With r²SCAN, we obtain for Sr2FeIr4Ge3 in P-4m2 (-0.75% uniaxial strain along [110]) an average volume per atom of 18.6 Å³ per atom.